{"compound": "lanthanum bismuth selenide LaBiSe", "space_group": "P4/nmm, No. 129", "system": "temperature: 300, grain: 20", "method": "Boltzmann equation in PBEsol", "remark": "without scattering by electrons; metallic, and in good metals electrons carry most of the heat; the lattice part leaves out scattering by electrons, so may be too high", "mean lattice thermal conductivity at 300 K by the Boltzmann equation in PBEsol [W/(m K)]": 4.74, "lattice thermal conductivity in its worst direction at 300 K by the Boltzmann equation in PBEsol [W/(m K)]": 1.81, "ratio of the best direction's lattice thermal conductivity to the worst's at 300 K by the Boltzmann equation in PBEsol": 3.43, "mean lattice thermal conductivity in grains of 20 nm at 300 K by the Boltzmann equation in PBEsol [W/(m K)]": 2.41}
{"compound": "double perovskite Ba2NiMoO6", "space_group": "Fm-3m, No. 225", "system": "temperature: 300", "method": "Boltzmann equation in PBEsol", "remark": "without scattering by spins", "mean lattice thermal conductivity at 300 K by the Boltzmann equation in PBEsol [W/(m K)]": 6.05, "lattice thermal conductivity in its worst direction at 300 K by the Boltzmann equation in PBEsol [W/(m K)]": 6.05, "ratio of the best direction's lattice thermal conductivity to the worst's at 300 K by the Boltzmann equation in PBEsol": 1.00}
{"compound": "sphalerite (ZnS)", "system": "temperature: 300", "expt.": "thermal conductivity 0.27 W/(cm K) (cubic, 300 K)", "method": "Boltzmann equation in PBEsol", "mean lattice thermal conductivity at 300 K by the Boltzmann equation in PBEsol [W/(m K)]": 40.90, "lattice thermal conductivity in its worst direction at 300 K by the Boltzmann equation in PBEsol [W/(m K)]": 40.90, "ratio of the best direction's lattice thermal conductivity to the worst's at 300 K by the Boltzmann equation in PBEsol": 1.00, "mean width of the phonons, as a share of their frequency, at 300 K by the Boltzmann equation in PBEsol [%]": 1.53, "share of the lattice thermal conductivity that is tunnelling between modes at 300 K by the Boltzmann equation in PBEsol [%]": 1.16}
{"compound": "Ca2GeO4", "space_group": "Imma, No. 74", "system": "temperature: 300", "expt.": "Ca2GeO4 (cunyite, Pnma): thermal conductivity 0.03 W/(cm K), or 3 W/(m K) (298 K, Cr4+-doped laser crystal)", "method": "Boltzmann equation in PBEsol", "mean lattice thermal conductivity at 300 K by the Boltzmann equation in PBEsol [W/(m K)]": 6.77, "lattice thermal conductivity in its worst direction at 300 K by the Boltzmann equation in PBEsol [W/(m K)]": 6.06, "ratio of the best direction's lattice thermal conductivity to the worst's at 300 K by the Boltzmann equation in PBEsol": 1.35, "mean width of the phonons, as a share of their frequency, at 300 K by the Boltzmann equation in PBEsol [%]": 1.72, "share of the lattice thermal conductivity that is tunnelling between modes at 300 K by the Boltzmann equation in PBEsol [%]": 9.43}